Pd2AgCu3 (P4/mmm, tetragonal)
functional: r2SCAN meta-GGA
c-axis resistivity scaling figure of merit (ρ0λ): 14.04 10⁻¹⁶ Ω m²

AlB2-type scandium diboride
functional: r2SCAN meta-GGA
c-axis resistivity scaling figure of merit (ρ0λ): 12.13 10⁻¹⁶ Ω m²

PdNiSi4 (R-3m, rhombohedral)
functional: r2SCAN meta-GGA
c-axis resistivity scaling figure of merit (ρ0λ): 13.51 10⁻¹⁶ Ω m²

Y3LiCu2 (P4/mmm, tetragonal)
functional: r2SCAN meta-GGA
c-axis resistivity scaling figure of merit (ρ0λ): 18.19 10⁻¹⁶ Ω m²

TaZnAg (P4/nmm, tetragonal), on the lattice of TaAuAg
functional: DFT (PBEsol)
c-axis resistivity scaling figure of merit (ρ0λ): 21.92 10⁻¹⁶ Ω m²

BaPdSiGe2 (I4mm, tetragonal)
functional: r2SCAN meta-GGA
c-axis resistivity scaling figure of merit (ρ0λ): 19.80 10⁻¹⁶ Ω m²

YMg5 (P6/mmm, hexagonal)
functional: DFT (PBEsol)
c-axis resistivity scaling figure of merit (ρ0λ): 11.75 10⁻¹⁶ Ω m²

V3Pd2 (I4/mmm, tetragonal)
functional: r2SCAN meta-GGA
c-axis resistivity scaling figure of merit (ρ0λ): 20.38 10⁻¹⁶ Ω m²

LaCu2AsP (I4mm), on the lattice of LaRu2AsP
functional: DFT (PBEsol)
c-axis resistivity scaling figure of merit (ρ0λ): 9.982 10⁻¹⁶ Ω m²

RhPdZnGa (P4mm, tetragonal)
functional: r2SCAN+D3(BJ)-ATM
c-axis resistivity scaling figure of merit (ρ0λ): 20.18 10⁻¹⁶ Ω m²

LaPd2Ag3 (P6/mmm)
functional: r2SCAN meta-GGA
c-axis resistivity scaling figure of merit (ρ0λ): 16.62 10⁻¹⁶ Ω m²

Mg4ZnAl (I422, tetragonal)
functional: DFT (PBEsol)
c-axis resistivity scaling figure of merit (ρ0λ): 9.965 10⁻¹⁶ Ω m²

RuPdNi2Ge2 (P4mm, tetragonal)
functional: r2SCAN meta-GGA
c-axis resistivity scaling figure of merit (ρ0λ): 19.67 10⁻¹⁶ Ω m²

Mg5Zn (P-6m2, hexagonal)
functional: DFT (PBEsol)
c-axis resistivity scaling figure of merit (ρ0λ): 10.22 10⁻¹⁶ Ω m²

CaZnN (P42/mmc, tetragonal)
functional: DFT (PBEsol)
remark: doubtful: two programs disagree under PBEsol
c-axis resistivity scaling figure of merit (ρ0λ): 39.72 10⁻¹⁶ Ω m²

Mo4Ru (I4/m)
functional: DFT (PBEsol)
c-axis resistivity scaling figure of merit (ρ0λ): 5.571 10⁻¹⁶ Ω m²